Calculated properties

According to HISS, near-interface N_O in an a-HfO₂/a-InGaZn₄O₇ stack (1.7 Å into the amorphous HfO2 from interface 2, at a site bonded to 3 Hf) (remark: one site in one model; a metastable level in HSE06; includes a wider rearrangement of the stack; not converged with the cell's size; the same calculation in HSE06 missed its lab check) has an E(+5/+4) − E_V, with E_V of amorphous InGaZn₄O₇ of 2.65 eV.

At the r2SCAN level, O_i point defect near the interface of a-Al₂O₃ on a-InGaZn₄O₇ (6.4 Å into the amorphous InGaZn4O7 from interface 2, bonded to 3 In at charge 0, bonded to 3 In at charge -2) (remark: one site in one model; the glass itself may hold the carrier; includes a wider rearrangement of the stack; the defect moves or rebonds away from this site; not converged with the cell's size; its depth differs with its charge; the same calculation in HSE06 missed its lab check) shows an E(0/-2) − E_V, with E_V of amorphous InGaZn₄O₇ of 0.90 eV.